DFT results

* HgPb$_{2}$S$_{2}$Te (Cm): DFT-PBEsol mean distance from the Pb site to its 4 nearest neighbours 2.974 Å